First-principles data

Ti(N(CH3)2)2Cl2 adsorbed on Al-terminated Al3Ti(110) precovered with 7.1 CH3 per nm² (slab area 1.4 × 10⁻¹⁴ cm² per cell) was studied in optB88-vdW//rev-vdW-DF2 (remark: the same calculation in rev-vdW-DF2 missed its lab check on clean surfaces; an adsorbed state may be short-lived; the layer has a lower arrangement that the search missed; the layer is metastable; it binds differently on the clean surface), where its E_ads − E_ads(clean surface), positive if weaker equals 1.57 eV.
Within optB88-vdW//rev-vdW-DF2, IrCl3 adsorbed on Si-terminated IrSi(011) (axes b < a < c) precovered with 12.7 H per nm² (slab area 1.57 × 10⁻¹⁴ cm² per cell) (remark: the same calculation in rev-vdW-DF2 missed its lab check on clean surfaces; it may split as it lands; a bond is so stretched that an adsorbate may be little more than its pieces; an adsorbed state may be short-lived) is found to have an E_ads − E_ads(clean surface), positive if weaker of 0.78 eV.
Within rev-vdW-DF2, AlH(CH3) on Al/Rh-terminated RhAl(110) with 3.0 preadsorbed CH2CHCH2 per nm² (slab area 1.01 × 10⁻¹⁴ cm² per cell) (remark: this method missed its lab check on clean surfaces; a bond is so stretched that an adsorbate may be little more than its pieces) is found to have an E_ads − E_ads(clean surface), positive if weaker of 0.28 eV.
Within RPBE//rev-vdW-DF2, NbBr5 on Si-terminated NbSi2(10-12) with 6.5 Br atoms per nm² preadsorbed (slab area 1.53 × 10⁻¹⁴ cm² per cell) (remark: the same calculation in rev-vdW-DF2 missed its lab check on clean surfaces; the surface itself rearranges; an adsorbed state may be short-lived; it may split as it lands; it binds differently on the clean surface) is found to have an E_ads − E_ads(clean surface), positive if weaker of 1.50 eV.
SiH3CH3* on Si-terminated CoSi2(111) at a preadsorbed Cp coverage of 4.0 nm⁻² (slab area 1.49 × 10⁻¹⁴ cm² per cell) was studied in optB88-vdW//rev-vdW-DF2 (remark: the same calculation in rev-vdW-DF2 missed its lab check on clean surfaces; the layer has a lower arrangement that the search missed; the clean surface's cell may differ in width), where its E_ads − E_ads(clean surface), positive if weaker equals -0.12 eV.
Within optB88-vdW//rev-vdW-DF2, chd adsorbed on Ru(0001) precovered with 1.9 chd per nm² (1.59 nm² cell, chd: 1,3-cyclohexadiene) (remark: the same calculation in rev-vdW-DF2 missed its lab check on clean surfaces; the clean surface's cell may differ in width) is found to have an E_ads − E_ads(clean surface), positive if weaker of 0.40 eV.
Within r2SCAN+rVV10//rev-vdW-DF2, Al(CH3)2 adsorbed on Al/Sc-terminated Al3Sc(111) precovered with 3.0 (Cp) per nm² (2.03 nm² cell) (remark: the same calculation in rev-vdW-DF2 missed its lab check on clean surfaces; the surface itself rearranges; may include a further rebuilding of the surface; the clean surface's cell may differ in width) is found to have an E_ads − E_ads(clean surface), positive if weaker of 0.31 eV.
CH2C(CH2)NC on Ni-terminated δ-Ni2Si(100) (b < a < c setting) with 8.6 SiCl nm⁻² preadsorbed (slab area 1.05 × 10⁻¹⁴ cm² per cell) was studied in r2SCAN+rVV10//rev-vdW-DF2 (remark: the same calculation in rev-vdW-DF2 missed its lab check on clean surfaces; the layer has a lower arrangement that the search missed; it binds differently on the clean surface), where its E_ads − E_ads(clean surface), positive if weaker equals 3.58 eV.
MoO2(acac)2 adsorbed on Mo(321) precovered with 9.0 NH per nm² (1.67 nm² cell, acac: acetylacetonate) was studied in rev-vdW-DF2 (remark: this method missed its lab check on clean surfaces; the layer rearranges into a higher form than its reference, and a lower one may exist; an adsorbed state may be short-lived; the search may have missed a lower arrangement of the layer; it binds differently on the clean surface), where its E_ads − E_ads(clean surface), positive if weaker equals 3.37 eV.
Within rev-vdW-DF2, N2 adsorbed on the Rh(111) surface with 1.9 preadsorbed acetylacetonate ligands per nm² (1.57 nm² cell, acac: acetylacetonate) (remark: this method missed its lab check on clean surfaces; the clean surface's cell may differ in width) is found to have an E_ads − E_ads(clean surface), positive if weaker of -0.04 eV.
NH2 adsorbed on Ir(111) precovered with 2.5 Me-amd per nm² (1.61 nm² cell, Me-amd: N,N'-dimethylacetamidinate) was studied in optB88-vdW//rev-vdW-DF2 (remark: the same calculation in rev-vdW-DF2 missed its lab check on clean surfaces; the clean surface's cell may differ in width), where its E_ads − E_ads(clean surface), positive if weaker equals 0.30 eV.
SiH3CH3 adsorbed on Ru/Si-terminated CsCl-type RuSi(110) precovered with 7.2 Cl per nm² (0.97 nm² cell) was studied in optB88-vdW//rev-vdW-DF2 (remark: the same calculation in rev-vdW-DF2 missed its lab check on clean surfaces; the layer rearranges into a higher form than its reference, and a lower one may exist; it may split as it lands), where its E_ads − E_ads(clean surface), positive if weaker equals 0.58 eV.
Within rev-vdW-DF2, RuCl2(CO)3* on Al-terminated RuAl(100) precovered by C2H5* at 3.7 nm⁻² (slab area 1.07 × 10⁻¹⁴ cm² per cell) (remark: this method missed its lab check on clean surfaces; the layer rearranges into a higher form than its reference, and a lower one may exist; an adsorbed state may be short-lived; it may split as it lands; it binds differently on the clean surface) is found to have an E_ads − E_ads(clean surface), positive if weaker of 0.96 eV.
SiH2I2 adsorbed on a silicon-terminated C54 TiSi2(111) surface already carrying 3.7 N(CH3)2 per square nanometer (slab area 1.36 × 10⁻¹⁴ cm² per cell) was studied in RPBE//rev-vdW-DF2 (remark: the same calculation in rev-vdW-DF2 missed its lab check on clean surfaces; it may split as it lands; a pose with a barely broken bond is lower; an adsorbed state may be short-lived; it binds differently on the clean surface), where its E_ads − E_ads(clean surface), positive if weaker equals -0.09 eV.
Within optB88-vdW//rev-vdW-DF2, adsorbed SiH2Cl2 on the mixed Ni/Si-terminated (111) surface of NiSi with an ethylcyclopentadienyl (EtCp) precoverage of 1.9 per nm² (slab area 1.54 × 10⁻¹⁴ cm² per cell) (remark: the same calculation in rev-vdW-DF2 missed its lab check on clean surfaces; an adsorbed state may be short-lived; the clean surface's cell may differ in width) is found to have an E_ads − E_ads(clean surface), positive if weaker of -0.13 eV.
Within optB88-vdW//rev-vdW-DF2, Ti(CH3)Cl3 adsorbed on Al-terminated γ-TiAl(110) precovered with 17.5 Al per nm² (slab area 1.37 × 10⁻¹⁴ cm² per cell) (remark: the same calculation in rev-vdW-DF2 missed its lab check on clean surfaces; it binds differently on the clean surface) is found to have an E_ads − E_ads(clean surface), positive if weaker of 1.82 eV.